DFT-r2SCAN predicts that Co3Nb3Ge2Si (P-62m) (remark: doubtful) has a magnetic moment per atom of 0.25 μB/atom. PET-OMAD-S+D3(BJ) (machine-learned potential) gives Ga5AlP6 (Cm) (+2% biaxial strain in the (001) plane) an average volume per atom of 20.2 A^3/atom. DFT-PBEsol predicts that 2H-copper indium oxide has a unit cell dimension a of 3.310 angstrom, a lattice parameter c of 11.54 angstrom, a D_calc of 6.380 g cm⁻³ and an average nearest-neighbor distance of 1.915 angstrom. CHGNet 0.3.0 (machine-learned potential) predicts that Ga4As3P (Pmm2) has an average volume per atom of 22.9 A^3/atom. DFT-PBEsol predicts that InGaAl2N4 (Pm) has an average volume per atom of 11.8 A^3/atom. PBE+U predicts that the lithium manganese ruthenium oxide LiMnRuO4 (Imma) has a ΔHf of -1.85 eV atom⁻¹. SevenNet-l3i5 (machine-learned potential) predicts that SiNb2N3 (P-3m1) (-2.4% biaxial strain in the (0001) plane) has an average volume per atom of 9.4 A^3/atom. rev-vdW-DF2 gives Ge2Ga2S5 (P-3m1) a D_calc of 4.260 g cm⁻³, an average nearest-neighbor distance of 2.524 angstrom, a unit cell dimension a of 3.659 angstrom, a lattice parameter c of 14.96 angstrom and an average first-shell bond length around the S site of 2.598 angstrom. WC predicts that Cd2AsCl (R3m) (+0.8% biaxial strain in the (0001) plane) (remark: without LO-TO splitting) has a highest optical phonon frequency at Γ of 207 1/cm. DFT (LDA) gives sellaite (magnesium fluoride) (starting from the rutile prototype) a lowest q = 0 optical phonon frequency ν_opt (minus sign if imaginary) of 75.09 1/cm, an orientationally averaged electronic relative permittivity εr,∞ of 2.012, a mean long-wavelength refractive index of 1.419 and a refractive index difference ne − no of 0.012. When it is measured, the electronic permittivity is 1.91 (rutile), the refractive index is 1.378 (at 1000 nm, Kodak Irtran 1) and the size of the birefringence is 0.012 (single crystal, green light, optically positive). DFT-r2SCAN gives spinel copper thiochromite (external pressure of 5 GPa) a DOS near EF (about ±0.4 eV) of 0.329 states/eV per atom, a spin polarisation near the Fermi level of 71.58 % and a highest spin moment of any atom of 2.900 μ_B. MACE-MPA-0 (machine-learned potential) gives Pt4IrAl3 intermetallic (P3m1) a C44 of 61.60 GPa. MACE-MPA-0+D3(BJ) (machine-learned potential) gives Sn2CO6 (C222) (remark: doubtful: it relaxed to a cell whose proportions differ from the given one's by over 8%) a lowest q = 0 optical phonon frequency ν_opt (minus sign if imaginary) of -142.5 1/cm. rev-vdW-DF2 gives ordered WSe0.5Te1.5 (Imm2) a computed energy band gap of 0.81 eV. DFT-PBEsol predicts that the indium yttrium aluminum nitride InYAl2N4 (Cm) has an effective mass of electrons of 0.22 m0. r2SCAN+rVV10 predicts that ordered Hf0.5Ti0.5Se1.5Te0.5 (P2_1/m) (remark: doubtful: it includes the strain energy of another functional's geometry) has a ΔHf of -1.25 eV atom⁻¹. SevenNet-0 (machine-learned potential) predicts that Ba3ZrTi2O9 (P4/mmm) (-3% biaxial strain in the (100) plane) has an average volume per atom of 13.4 A^3/atom. DFT-r2SCAN predicts that the molybdenum iron tin germanide Mo3Fe3SnGe (Pm) has a computed energy band gap of 0.00 eV. r2SCAN+rVV10 gives the niobium platinum selenide NbPtSe4 (P2/m) a computed energy band gap of 0.00 eV. SevenNet-l3i5 (machine-learned potential) predicts that HfGeO4 (hafnium germanate) (P-4m2) has a ΔHf of -2.34 eV atom⁻¹. DFT-PBEsol predicts that InAs (Pmmn) (on the lattice of InSb) has a DOS near EF (about ±0.4 eV) of 0.474 states/eV per atom. WC predicts that ordered LiTa0.5Nb0.5O3 (C2) ([010] axis strained by +1.5%, remaining dimensions unchanged) has a computed smallest valence-to-conduction band gap at the same k-point of 3.665 eV. DFT-PBEsol gives quartz (silica) (P3_221) (+2% uniaxial deformation along [11-20]) a computed energy band gap of 5.63 eV. Experimentally, unstrained SiO2 (quartz, P3121) has a band gap of 9.0 eV (approximate). PW91 gives B2 AgSc (Pm-3m) a DOS near EF (about ±0.2 eV) of 0.849 states/eV per atom. DFT-r2SCAN gives Ba3CaF8 (Pm-3m) a ΔHf of -4.18 eV atom⁻¹. DFT-PBEsol predicts that the calcium copper phosphide CaCuP (P6_3/mmc) (-1% (0001) biaxial strain) has an average volume per atom of 17.6 A^3/atom. DFT-PBEsol predicts that the barium titanium lead oxide Ba2TiPbO6 (P4mm) has a modulus of rigidity (Hill average) of 74.66 GPa, a Young's modulus (Voigt–Reuss–Hill average) of 186.3 GPa, a C11 of 258.6 GPa, a C12 of 84.40 GPa, a C13 of 73.01 GPa and a C33 of 161.4 GPa. GLLB-SC predicts that ordered Hf0.5Zr0.5S1.5Se0.5 (P3m1) has a hole effective mass (harmonic mean over directions) of 0.367 m0. PET-MAD-S 1.6+D3(BJ) (machine-learned potential) predicts that Au3CsSbCl (P3m1) (remark: doubtful: it relaxed to a cell whose proportions differ from the given one's by over 8%) has a C44 of 8.63 GPa. DFT-PBE gives the magnesium zinc oxide Mg2ZnO3 (Immm) a computed energy band gap of 2.88 eV. DFT (LDA) gives TiSiO4 (titanium orthosilicate) (Cmmm) a hole effective mass (harmonic mean over directions) of 1.786 m0. DFT-PBE gives the manganese aluminum boride Mn3AlB (Pm-3m) (external pressure of 10 GPa) a DOS near EF (about ±0.2 eV) of 0.929 states/eV per atom and a highest spin moment of any atom of 1.635 μ_B.